LAK on r2SCAN geometries gives an O atom (bonded to 2 In and 1 Zn; to 2 In and 2 Zn without the defect; 3.41 Å from the defect) at an O vacancy holding two H (charge +2; as one H on metal and a hydroxyl; the missing O was bonded to 1 In, 1 Ga and 2 Zn; nearest metals Ga at 1.8 Å, Zn at 2.1 Å, In at 2.3 Å, Zn at 2.5 Å and Zn at 3.3 Å) in a-InGaZnO4 cooled at a rate of 270 × 10¹² K/s (remark: such values missed their lab check; a learned potential made the glass) a C_Q (e²qQ/h) of ¹⁷O of 4.10 MHz. LAK on r2SCAN geometries gives an O atom (bonded to 1 Ga and 2 Zn; 3.70 Å from the defect) at an O vacancy holding two H (charge +2; as one H on metal and a hydroxyl; the missing O was bonded to 1 In, 1 Ga and 2 Zn; nearest metals In at 2.0 Å, Zn at 2.2 Å, Zn at 2.4 Å, Ga at 2.6 Å and Zn at 3.5 Å) in amorphous multicomponent oxide with In, Ga and Zn cations in a mole ratio of 1:1:2 (remark: such values missed their lab check; a learned potential made the glass; includes a lasting rearrangement of the glass) a C_Q (e²qQ/h) of ¹⁷O of 3.75 MHz.